Computed values

Task: estimate the HSE06 result for type-B CoSi$_{2}$(111)/Si(111) interface with S substituted for Si (1.95 × 10¹⁴ atoms per square centimeter) (remark: a lone dopant may differ; an idealized interface; the same calculation in r2SCAN failed its lab check).
Answer: change in n-type Schottky barrier height (doped − undoped) -0.31 eV

Q: What does r2SCAN with HSE06 band edges give for MoSi2 on GaN(0001) (remark: this method failed its lab check)?
A: The electron injection barrier is 1.17 eV and the hole injection barrier is 1.98 eV.

Task: estimate the r2SCAN+rVV10 result for ThOTe(001) (P4/nmm) grown on AgCoO$_{2}$(10$\bar{1}$0) (P6$_{3}$/mmc).
Answer: work of separation 0.39 J m⁻², shortest interatomic distance across the interface 3.13 Å and interface dipole -0.20 eV

Task: estimate the r2SCAN+rVV10 result for two-layer ZnC$_{4}$H$_{2}$O$_{4}$(H$_{2}$O)$_{2}$ (remark: this method failed a lab check: normal stiffness).
Answer: normal stiffness 114.7 GPa/nm

Task: estimate the r²SCAN result for PbTa on amorphous HfSiO4 (remark: a learned potential made the glass; this method failed a lab check: effective work function on HfO₂).
Answer: effective work function 4.406 eV

Task: estimate the r2SCAN+rVV10 result for Ru(0001) in contact with Mg$_{2}$SiO$_{4}$(100) (remark: this method failed a lab check: a work of adhesion's change between two substrates).
Answer: work of separation 1.06 J m⁻², work of adhesion W$_{ad}$ (at most 2γ_metal) 1.06 J m⁻² and contact angle θ 132 °

Q: What does a dielectric-dependent hybrid + SOC give for BaZrO3/Sr0.5Pb0.5Zr0.25Hf0.75O3 on Sr0.5Pb0.5Zr0.25Hf0.75O3(001) (remark: this method failed a lab check: barrier for electrons)?
A: The electron barrier from BaZrO$_{3}$ into Sr$_{0.5}$Pb$_{0.5}$Zr$_{0.25}$Hf$_{0.75}$O$_{3}$ is 0.150 eV.

Q: What does r2SCAN+rVV10 give for HfO$_{2}$(110) (Pca2$_{1}$) grown on NiAl(110) (Pm$\bar{3}$m) (remark: an idealized interface; this method failed its lab check)?
A: The inverse interfacial capacitance density in the static limit is 0.8 m²/F and the ΔEOT in the static (relaxed-ion) limit is 0.3 Å.

Q: What does a dielectric-dependent hybrid + SOC give for β-Ga$_{0.5}$Al$_{1.5}$O$_{3}$/β-AlGaO$_{3}$, (010) orientation, at the in-plane lattice constant of β-AlGaO$_{3}$?
A: The electron barrier from β-Ga0.5Al1.5O3 into β-AlGaO3 is -0.406 eV, the calculated energy gap of β-Ga0.5Al1.5O3 is 6.927 eV and the calculated energy gap of β-AlGaO$_{3}$ is 6.405 eV.

Task: estimate the r2SCAN+rVV10 result for Nb$_{5}$B$_{6}$(010) (Cmmm) grown on VN(100) (Fm$\bar{3}$m).
Answer: work of separation 3.24 J m⁻², shortest interatomic distance across the interface 2.13 Å and contact potential difference (CPD) 0.27 eV

Task: estimate the r2SCAN+rVV10 with HSE06 band edges result for SiC$_{2}$N$_{4}$(110) (Pn$\bar{3}$m) deposited on GaN(110) (F$\bar{4}$3m).
Answer: hole barrier from SiC$_{2}$N$_{4}$ into GaN -1.57 eV and electron barrier from GaN into SiC$_{2}$N$_{4}$ 0.99 eV

Task: estimate the r2SCAN+rVV10 result for InSb(110) (F$\bar{4}$3m) grown on InGaSb$_{2}$(100) (P$\bar{4}$m2) [zincblende (110)], coincidence cell 3.
Answer: work of separation 0.69 J m⁻², shortest interatomic distance across the interface 2.62 Å and interface dipole -0.13 eV

Q: What does dielectric-dependent PBE0 give for an a-Hf$_{0.9}$Ti$_{0.1}$O$_{2}$ gate dielectric on SiGe (remark: a learned potential made the glass; this method failed its lab check)?
A: The calculated forbidden gap width of the dielectric is 5.824 eV.

Task: estimate the r²SCAN result for Y$_{5}$Ge$_{3}$ on ZnO(0001).
Answer: interfacial energy γ -4.02 J m⁻²

Task: estimate the r2SCAN with HSE06 band edges result for Sm on 3C-SiC(110) (remark: this method failed its lab check; 4f levels left out).
Answer: electron injection barrier 0.81 eV and hole injection barrier 1.41 eV

Task: estimate the r2SCAN+rVV10 result for TiN(001) in contact with BP(110) (remark: this method failed its lab check).
Answer: work of separation 1.29 J m⁻², work of adhesion W$_{ad}$ (at most 2γ_metal) 1.29 J m⁻² and contact angle θ 106 °

Q: What does r²SCAN give for V$_{5}$Si$_{3}$ on InAlAs$_{2}$(001)?
A: The interfacial energy γ is 1.28 J m⁻².

Task: estimate the r2SCAN+rVV10 result for BaTi$_{2}$O$_{5}$(001) (C2) grown on CaCd$_{2}$P$_{2}$(10$\bar{1}$1) (P$\bar{3}$m1).
Answer: work of separation 0.69 J m⁻², shortest interatomic distance across the interface 2.30 Å and interface dipole -1.57 eV

Task: estimate the r²SCAN result for LaIr$_{5}$ on ZnO(10$\bar{1}$0).
Answer: interfacial energy γ -1.37 J m⁻²

Q: What does HSE06 + SOC give for InSb/Ga$_{0.4375}$In$_{0.5625}$Sb, (001) orientation, at the in-plane lattice constant of InSb (remark: a layer has next to no gap)?
A: The electron barrier from InSb into Ga0.4375In0.5625Sb is -0.102 eV, the hole barrier from InSb into Ga0.4375In0.5625Sb is -0.124 eV, the calculated energy gap of InSb is 0.077 eV and the calculated energy gap of Ga0.4375In0.5625Sb is -0.149 eV.

Q: What does r²SCAN give for ZrC on InAlAs2(001)?
A: The interfacial energy γ is 0.32 J m⁻².

Q: What does r2SCAN+rVV10 with HSE06 band edges give for Ca$_{4}$Bi$_{2}$O(001) (I4/mmm) deposited on Rb$_{2}$ZnCl$_{4}$(001) (Pnma)?
A: The hole barrier from Ca$_{4}$Bi$_{2}$O into Rb$_{2}$ZnCl$_{4}$ is 5.11 eV and the electron barrier from Rb$_{2}$ZnCl$_{4}$ into Ca$_{4}$Bi$_{2}$O is 0.07 eV.

Task: estimate the r2SCAN with HSE06 band edges result for Os on SiGe(001).
Answer: electron injection barrier 0.63 eV and hole injection barrier 0.40 eV

Task: estimate the r2SCAN with HSE06 band edges result for Mn$_{3}$Si/a-HfO$_{2}$ (remark: a learned potential made the glass; doubtful).
Answer: hole injection barrier 3.894 eV